{"compound": "PtSb", "space_group": "P63/mmc", "system": "started as wurtzite", "method": "LAK", "ΔHf [eV per atom]": -0.32}
{"compound": "GaInScN3", "space_group": "P3m1", "method": "PET-OMAD-S (machine-learned potential)", "ΔHf [eV per atom]": -0.66}
{"compound": "V2Se5", "space_group": "I4/mmm", "method": "PET-OMat-S (machine-learned potential)", "ΔHf [eV per atom]": -0.19}
{"compound": "ordered RbCuCl1.5Br1.5", "space_group": "Cm", "method": "LDA", "remark": "doubtful", "ΔHf [eV per atom]": -1.44}
{"compound": "Ni3Fe3AsP2", "space_group": "Pm", "method": "MACE-MPA-0 (machine-learned potential)", "ΔHf [eV per atom]": -0.39}
{"compound": "InGaAsBi", "space_group": "Pmm2", "method": "SCAN", "remark": "doubtful: it includes the strain energy of another functional's geometry", "ΔHf [eV per atom]": -0.13}
{"compound": "Ba2SbTaO6", "space_group": "P4/mmm", "method": "PBE", "ΔHf [eV per atom]": -2.47}
{"compound": "Ru5GeSi4", "space_group": "R-3m", "method": "SevenNet-l3i5 (machine-learned potential)", "ΔHf [eV per atom]": -0.55}
{"compound": "SnPt2Re2Sb", "space_group": "R3m", "method": "PW91", "remark": "doubtful: it includes the strain energy of another functional's geometry", "ΔHf [eV per atom]": 0.62}
{"compound": "PtSTe", "space_group": "P-6m2", "method": "MACE-MPA-0 (machine-learned potential)", "remark": "doubtful: it includes the strain energy of another functional's geometry", "ΔHf [eV per atom]": 0.08}
{"compound": "HfSn2SiO8", "space_group": "C2/m", "method": "PBE", "ΔHf [eV per atom]": -2.28}
{"compound": "YScInN3", "space_group": "I4mm", "method": "PBEsol", "ΔHf [eV per atom]": -1.22}
{"compound": "RhCoAl2", "space_group": "P4/mmm", "method": "PBE", "ΔHf [eV per atom]": -0.83}
{"compound": "NaLiS2", "space_group": "P63/mmc", "method": "RPBE", "ΔHf [eV per atom]": -0.85}
{"compound": "GaInNSb", "space_group": "Pmm2", "method": "PBE+D3(BJ)", "ΔHf [eV per atom]": 0.08}
{"compound": "Zn3SeTe2", "space_group": "P-3m1", "method": "PBEsol", "ΔHf [eV per atom]": -0.23}